[DFT-r2SCAN] amorphous In-Zn oxide (In:Zn = 5:1), O atom (bonded to 2 In and 1 Zn; 2.73 Å from the defect) at interstitial H (charge +1; as a hydroxyl; nearest metals In at 2.4 Å, Zn at 2.5 Å, In at 2.6 Å, Zn at 2.9 Å and In at 3.2 Å) (remark: not checked against measurements; a learned potential made the glass; without the cell's charged background, about 0.2 eV higher per unit of positive charge; with the core hole its sign may differ): O 1s binding energy shift in the initial-state approximation, relative to the O mean in the pristine film = -0.38 eV, defect-induced initial-state shift in the O 1s binding energy of the same atom = 0.04 eV
[DFT-r2SCAN] amorphous InGaZnO4, O atom (bonded to 2 In and 1 Ga; 1.56 Å from the defect) at an O vacancy (charge +2; the missing O was bonded to 1 In, 1 Ga and 1 Zn; nearest metals In at 2.2 Å, Ga at 2.4 Å, Zn at 2.7 Å, Zn at 2.8 Å and In at 3.2 Å) (remark: not checked against measurements; a learned potential made the glass; without the cell's charged background, about 0.2 eV higher per unit of positive charge; with the core hole its sign may differ): O 1s binding energy shift in the initial-state approximation, relative to the O mean in the pristine film = 0.38 eV, defect-induced initial-state shift in the O 1s binding energy of the same atom = 0.80 eV